Q: What does GAM give for cubic Cr-Sn compound CrSn4 (Im-3m, No. 229)?
A: The volume is 27.9 Å³/atom.